1. Ga vacancy near the GaN(1-100)/SiO2 interface, 6.3 Å into the GaN from interface 1, at a site bonded to 4 N: HISS (remark: one site in one model; a broken-symmetry spin state; the same calculation in HSE06 missed its lab check) spacing of the (q/q−1) and (q+1/q) charge transition levels, U_eff = ε(q/q−1) − ε(q+1/q), at q = 0 0.30 eV
2. substitutional Si on the C site near the SiO2/4H-SiC(1-100) interface, 0.2 Å into the amorphous SiO2 from interface 2, at a site bonded to 1 O + 3 Si: TASK (remark: one site in one model; its depth differs with its charge; the same calculation in HSE06 missed its lab check) spacing of the (q/q−1) and (q+1/q) charge transition levels, U_eff = ε(q/q−1) − ε(q+1/q), at q = +1 0.80 eV, spacing of the (q/q−1) and (q+1/q) charge transition levels, U_eff = ε(q/q−1) − ε(q+1/q), at q = 0 2.95 eV